DFT results

With CCSD(T)//ωB97X-D3(BJ), we obtain for electron attachment to an isolated ZnH(OH) molecule with dissociation into neutral ZnH and the OH⁻ anion (remark: not checked against measurements) a thermochemical threshold energy at 0 K of 2.71 eV. Calculations on the gas-phase ion-pair formation e⁻ + Me2C=CH2 → CH3CCH2⁺ + CH3⁻ + e⁻ (parent molecule: isobutene) with B2GP-PLYP-D3(BJ)//ωB97X-D3(BJ) (remark: not checked against measurements) yield a thermochemical threshold energy at 0 K of 11.65 eV. With PBE0-D3(BJ)//ωB97X-D3(BJ), we obtain for dissociative electron ionisation of an isolated MoO₂F molecule into MoO₂⁺, atomic fluorine and 2 outgoing electrons (remark: not checked against measurements) a thermochemical threshold energy at 0 K of 14.43 eV. Calculations on the gas-phase dissociative ionization e⁻ + TeHMe → TeMe⁺ + H + 2 e⁻ with r2SCAN-D4//ωB97X-D3(BJ) (remark: not checked against measurements) yield a thermochemical threshold energy at 0 K of 10.95 eV. With ωB97M-V//ωB97X-D3(BJ), we obtain for the gas-phase ion-pair dissociation e⁻ + PO₂Cl → PO₂⁺ + Cl⁻ + e⁻ (remark: not checked against measurements) a thermochemical threshold energy at 0 K of 10.71 eV. With B2GP-PLYP-D3(BJ)//ωB97X-D3(BJ), we obtain for the gas-phase electron-impact dissociative ionization GeFBr₂ + e⁻ → F⁺ + GeBr₂ + 2e⁻ (remark: not checked against measurements) a thermochemical threshold energy at 0 K of 20.62 eV. Calculations on the gas-phase dissociative electron attachment e⁻ + HNEt2 → CH3CH2NHCH2 + CH3⁻ (parent molecule: diethylamine) with CCSD(T)//ωB97X-D3(BJ) (remark: not checked against measurements) yield a thermochemical threshold energy at 0 K of 3.42 eV. With B2GP-PLYP-D3(BJ)//ωB97X-D3(BJ), we obtain for the reaction SiH₂I₂(g) + e⁻ → SiHI₂(g) + H⁻(g) (remark: not checked against measurements) a thermochemical threshold energy at 0 K of 3.06 eV. Calculations on the gas-phase dissociative electron attachment e⁻ + GaMe2(OiPr) → GaMe2⁻ + OiPr with ωB97M-V//ωB97X-D3(BJ) (remark: not checked against measurements) yield a thermochemical threshold energy at 0 K of 3.13 eV. With B2GP-PLYP-D3(BJ)//ωB97X-D3(BJ), we obtain for the gas-phase dissociative electron attachment e⁻ + nBuSH → nPr⁻ + CH2SH (parent molecule: 1-butanethiol) (remark: not checked against measurements) a thermochemical threshold energy at 0 K of 3.54 eV. Calculations on the gas-phase electron-impact dissociative ionization MoHCl₃ + e⁻ → Cl⁺ + MoHCl₂ + 2e⁻ with CCSD(T)//ωB97X-D3(BJ) (remark: not checked against measurements) yield a thermochemical threshold energy at 0 K of 16.77 eV. Calculations on TaHF₃⁻ formation by electron attachment to gas-phase TaHF₄ with loss of a neutral fluorine atom with ωB97M-V//ωB97X-D3(BJ) (remark: not checked against measurements) yield a thermochemical threshold energy at 0 K of 4.77 eV.